DFT results

formula & case & theory & remark & result \\
\hline
gas-phase reaction Mg(OEt)2 → MgH(OEt) + MeCHO & - & CCSD(T)//PBE0-D3(BJ) & not checked against measurements; the saddle lies below the separated products & ΔH^‡(298 K), single step 138.8 kJ/mol \\
N2 adsorbed on hydroxylated m-ZrO2(-111), 4.5 bridging OH nm⁻² & associative (non-dissociative) adsorption at 0.75 nm⁻² & RPBE-D3//r²SCAN+rVV10 & not checked against measurements & ΔE_ads (negative means binding) -0.20 eV \\